At the r²SCAN+rVV10 level, the reaction C2H2(g) → C2H2* (addition to dangling bonds; one C atom bonds to each site) at the two atoms of one dimer (bare Ge and bare Ge) on Si(001)-(2×1):Cl surface, apart from the reacting sites (2.36 nm² supercell) shows a length of the new C-Ge bond in the product (shorter of two) of 1.97 Å and a length of the new C-Ge bond in the product (longer of two) of 1.97 Å.